DFT results

HSE06 on r2SCAN geometries predicts that an In atom (bonded to 6 O; 3.10 Å from the defect) at interstitial H (charge +1; as a hydroxyl; nearest metals In at 2.4 Å, In at 2.6 Å, Ga at 2.8 Å, In at 2.8 Å and In at 3.0 Å) in a-InGaO (In:Ga = 3:1) (remark: such values missed their lab check, which had only other elements; a learned potential made the glass; includes a lasting rearrangement of the glass) has a quadrupole coupling C_Q of ¹¹⁵In of -394 MHz. r²SCAN gives an In atom (bonded to 5 O at 2.11 to 2.23 Å) in amorphous In-Zn oxide (In:Zn = 2:1) (defect-free, quenched sample 3) (remark: such values missed their lab check, which had only other elements; a learned potential made the glass) a quadrupole coupling C_Q of ¹¹⁵In of 263 MHz and a field-gradient asymmetry η of 0.60. r²SCAN predicts that an In atom (bonded to 5 O; to 6 O without the defect; 2.18 Å from the defect) at an O vacancy (charge 0; the missing O was bonded to 3 In and 1 Ga; nearest metals Ga at 1.5 Å, In at 2.2 Å, In at 2.2 Å, In at 2.8 Å and In at 3.6 Å) in amorphous phase of In-Ga-Zn-O with 10:1:1 cation stoichiometry (remark: such values missed their lab check, which had only other elements; a learned potential made the glass; the structure isn't a minimum in HSE06; includes a lasting rearrangement of the glass) has a quadrupole coupling C_Q of ¹¹⁵In of -202 MHz and a field-gradient asymmetry η of 0.88. HSE06 on r2SCAN geometries gives an In atom (bonded to 6 O; 2.91 Å from the defect) at an O vacancy with one H 2.4 Å away (charge -1; as H on metal; the missing O was bonded to 1 Ga and 2 Zn; the metals nearest to the vacant site are Zn at 1.5 Å, Ga at 1.6 Å, Zn at 1.6 Å, Zn at 3.5 Å and Ga at 3.6 Å) in low-density a-InGaZnO4 (ρ = 5.24 g/cm³) (remark: such values missed their lab check, which had only other elements; a learned potential made the glass; metals trap two of the electrons, and in HSE06 such forms are almost never as stable as charge +1) a quadrupole coupling C_Q of ¹¹⁵In of 213 MHz. HSE06 on r2SCAN geometries predicts that an In atom (bonded to 5 O at 2.08 to 2.22 Å) in amorphous In-Ga oxide (In:Ga = 2:1) (defect-free, quenched sample 7) (remark: such values missed their lab check, which had only other elements; a learned potential made the glass) has a quadrupole coupling C_Q of ¹¹⁵In of 84 MHz. r²SCAN gives an In atom (bonded to 6 O; 2.74 Å from the defect) at an O vacancy holding one H (charge +1; as H on metal; the missing O was bonded to 4 In; nearest metals In at 2.0 Å, In at 2.4 Å, In at 2.5 Å, In at 2.7 Å and Zn at 3.1 Å) in a-InZnO (In:Zn = 5:1) (remark: such values missed their lab check, which had only other elements; a learned potential made the glass) a quadrupole coupling C_Q of ¹¹⁵In of 262 MHz and a field-gradient asymmetry η of 0.59. r²SCAN predicts that an In atom (with a share of the trapped electrons; neighbours O at 2.18, 2.19, 2.29 and 2.58 Å; nearest metal Zn at 2.72 Å; 2.22 Å from the defect) at an O vacancy holding one H (charge -1; as H on metal; the missing O was bonded to 2 In and 2 Zn; nearest metals Zn at 1.9 Å, In at 2.2 Å, In at 2.3 Å, Zn at 2.3 Å and Zn at 3.0 Å) in amorphous phase of In-Ga-Zn-O with 3:1:1 cation stoichiometry (remark: such values missed their lab check, which had only other elements; a learned potential made the glass; it may ionize in a larger cell; metals trap two of the electrons, and in HSE06 such forms are almost never as stable as charge +1; the sign means little, as η is near 1) has a quadrupole coupling C_Q of ¹¹⁵In of -320 MHz and a field-gradient asymmetry η of 0.93. r²SCAN predicts that an In atom (bonded to 6 O; 3.80 Å from the defect) at an O vacancy (charge 0; the missing O was bonded to 4 In; nearest metals In at 1.7 Å, In at 2.2 Å, In at 2.3 Å, In at 2.6 Å and In at 3.8 Å) in In2O3 in the amorphous state (remark: such values missed their lab check, which had only other elements; a learned potential made the glass; it may ionize in a larger cell; includes a lasting rearrangement of the glass) has a quadrupole coupling C_Q of ¹¹⁵In of 157 MHz and a field-gradient asymmetry η of 0.68.